First-principles data

GFN1-xTB (tight binding) predicts that hexagonal B4N3P (space group P-6m2, no. 187) (remark: doubtful: it relaxed to a cell whose proportions differ from the given one's by over 8%) has a bulk modulus K of 117 GPa.

GW (G0W0 from PBE) gives tetragonal zirconium silicate (space group P-4m2, no. 115) a theoretical Eg (direct) of 3.886 eV.

PET-OMat-S (machine-learned potential) gives orthorhombic ZnCd2NiMg2 (space group F222, no. 22) (ε_[100] = -1%, uniaxial) an E_strain of 0.397 meV/atom and a stress along the uniaxial loading direction (positive for tension) of -0.699 GPa.

SevenNet-l3i5 (machine-learned potential) gives monoclinic ordered Hf0.5Zr0.5GeO4 (space group Cm, no. 8) a ΔHf of -2.46 eV per atom.

DFT (r2SCAN) gives tetragonal Sn3PbBa2O9 (space group P4/mmm, no. 123) a theoretical E_gap of 1.78 eV.

LDA (VWN) predicts that rhombohedral Ni3Cr (space group R-3m, no. 166) ((0001) biaxial strain, ε∥ = -3.6%, ε⊥ = 0) has a net spin moment of 0.00 μB per atom.

DFT (PBEsol) predicts that monoclinic ordered W0.5Mo0.5Pt (space group Pm, no. 6) (ε_[001] = +4.5%, uniaxial) has a theoretical E_gap of 0.00 eV.

GLLB-SC predicts that berthierite (FeSb2S4) (space group Pnma) (at 8 GPa) has a theoretical E_gap of 0.73 eV.

PET-MAD-S 1.6 (machine-learned potential) gives trigonal Zn3Cd3S4Se2 (space group P3m1, no. 156) (remark: without LO-TO splitting) a highest Γ-point phonon frequency of 336 cm^-1.

DFT (LDA) predicts that a 2D slab of chromium ditelluride (uniaxial ε = -1.6% along the shortest lattice translation) has a WF of 5.28 eV.

DFT (PBE) predicts that orthorhombic FeTaSi (space group Pnma, no. 62) has a ΔHf of -0.62 eV per atom.

GW (G0W0 from PBEsol) gives hexagonal tin carbide (space group P63mc, no. 186) (ε_[1-100] = -2.4%, uniaxial) a theoretical E_gap of 1.34 eV.

LAK predicts that cubic IrPtSi (space group F-43m, no. 216) has a mean density of states in a window of roughly ±0.2 eV centred on EF of 0.289 states/eV per atom and an average vF of 10.79 10⁵ m/s.

DFT (PBE) predicts that cubic NbRbF3 (space group Pm-3m, no. 221) (pressure: 16 GPa) has a volume of 14.2 Å3/atom.

r2SCAN+D3(BJ) gives trigonal In3PAs2 (space group P3m1, no. 156) (ordered, space group P3m1, 17% unlike pairs) (remark: doubtful: it includes the strain energy of another functional's geometry) a total-energy difference E − E(ordered P63mc) of -0.129 meV/atom.

DFT (LDA) predicts that hexagonal PbLiSi (space group P63/mmc, no. 194) has a ΔHf of 0.06 eV per atom.

DFT (PBEsol) predicts that tetragonal BVO4 (space group I-4, no. 82) has an electron band mass of 2.64 m0.

DFT (PBEsol) gives tetragonal palladium(II) fluoride (space group P42/mnm, no. 136) (using the NiF2 cell parameters) a wavenumber of the lowest-lying optical phonon at the Brillouin zone centre (negative if imaginary) of -184.5 cm^-1.

DFT (r2SCAN) predicts that rock-salt mercury telluride (space group Fm-3m, no. 225) (remark: doubtful: it includes the strain energy of another functional's geometry) has a ΔHf of -0.04 eV per atom. As measured, HgTe (F-43m) has a formation enthalpy of -33.9 kJ/mol (298 K).

DFT (PBE) gives monoclinic BeNa2SiO4 (space group Pc, no. 7) a theoretical E_gap of 4.68 eV.

PET-MAD-S 1.6+D3(BJ) (machine-learned potential) predicts that trigonal Sc2InN3 (space group P-3m1, no. 164) has an elastic stiffness coefficient c44 of 113.6 GPa, a Poisson's ratio νH in the Hill approximation of 0.226, a vL (polycrystal) of 8.030 km s⁻¹, a transverse sound velocity vt of the polycrystalline aggregate of 4.779 km s⁻¹ and an elastic Debye temperature θD of 696.7 K.

PW91 predicts that orthorhombic CuLaRbO3 (space group Imm2, no. 44) (pressure: 4 GPa) has a mean density of states in a window of roughly ±0.2 eV centred on EF of 0.162 states/eV per atom.

DFT (PBEsol) predicts that rhombohedral Al2NP (space group R3m, no. 160) has a wavenumber of the lowest-lying optical phonon at the Brillouin zone centre (negative if imaginary) of 148.3 cm^-1.

DFT (PBEsol) predicts that TlSnF3 (space group Pm-3m) (remark: doubtful) has a wavenumber of the lowest-lying optical phonon at the Brillouin zone centre (negative if imaginary) of -194.3 cm^-1.